Calculated properties

* rhombohedral BaRh₂In (11-20) (R-3m, #166), 11.5 Å thick layer: r2SCAN+SOC electron work function 3.27 eV
* tetragonal TiPt₂Al (110) (P4/mmm, #123), 4.0 Å thick layer: PBEsol electron work function 4.61 eV
* orthorhombic W₂PtPd₃ (110) (Pmm2, #25), 9.0 Å thick layer: r2SCAN electron work function 5.13 eV
* TaIr (Pmma), (100) surface, 6.9 Å film: r2SCAN+SOC electron work function 4.74 eV